Calculated properties

Ni4CuAgAl6 in C2/m
functional: LDA
D(E) averaged from about 0.4 eV below to about 0.4 eV above EF: 0.313 states/eV per atom

BaMn2Sb2O in P4/mmm, on the lattice of BaMn2As2O
functional: PBEsol
D(E) averaged from about 0.4 eV below to about 0.4 eV above EF: 0.690 states/eV per atom
maximum zone-centre phonon frequency ω_max of the modelled cell: 332.4 cm^-1
maximum local spin moment: 2.728 μ_B